Calculated properties

ClCuSeTe in P21/c, No. 14, two-dimensional structure, layer count 2 by MS1 → ionization potential 5.2 eV
Sc2Zr2BiAs in I4mm, neutral Zr-on-Sc antisite (9-fold site), 30-atom cell by r2SCAN → mean outward shift of the defect site's first shell of neighbours 0.002 Å, largest shift of a host atom 0.044 Å
GeO5Sr3 in I4/mcm, No. 140, point defect In_Ge, 1 out of 4 by vdW-DF-C09 → net spin moment of the cell 1 μB, largest spin moment on one atom 0.224 μB
NiSiTa (11-20) in R-3m, No. 166, 5.8 Å thin film by HSE12s (remark: doubtful: it includes the strain energy of another functional's geometry) → surface energy 2.3 J/m2
Ge7Ta10 in P-31m, No. 162 by HSE06 (remark: doubtful: it includes the strain energy of another functional's geometry) → formation energy -0.4 eV/atom
Ge6Lu4Rh7 in Im-3m, No. 229, neutral point defect Lu_i, 34-atom simulation cell by HSE06 → density of states within about 0.4 eV of the Fermi level 0.261 states/eV per atom
C8Si5Ti3 in R3m, No. 160 by r2SCAN (remark: doubtful: the cell is unstable against strain in DFT) → shear modulus (Hill average) 76.24 GPa, Young's modulus (Hill average) 203.0 GPa, elastic constant C11 394.7 GPa, elastic constant C12 108.2 GPa, elastic constant C13 89.21 GPa, elastic constant C33 441.2 GPa
Al3AsP2 in Cc, No. 9 by LDA → volume 21 Å³/atom
AgPdSc2 in P4/mmm, No. 123 by PET-MAD-S 1.6 (machine-learned potential) → lowest optical phonon at the zone centre (negative if imaginary) 94.17 cm⁻¹
delafossite ScCuO2 in R-3m, Ge substituting for O, 1 in 14 by r2SCAN+D3(BJ)-ATM → substitution energy 7.6 eV
PtScSn (110) in F-43m, No. 216, 6.7 Å thin film by BEEF-vdW → work function 4.2 eV
KMnCl3 in P4/mbm, (100) surface, 6.9 Å film by r2SCAN (remark: not the ground state) → magnetic moment 1.0 μB/atom
1T-platinum disulphide, point defect Ga_Pt, 1 out of 9 by OFR2 (remark: doubtful: it includes the strain energy of another functional's geometry) → substitution energy 0.0 eV
MoSi2O6 in C2/c by r2SCAN → theoretical band gap 0.4 eV
SmNi2Ge2 in I4/mmm by HSE12 → theoretical band gap 0.0 eV
cadmium monosulfide in Cm, No. 8, point defect In_Cd (site 6 of 6), 1 out of 18 by HSE06 → theoretical gap between filled and empty levels 0.000 eV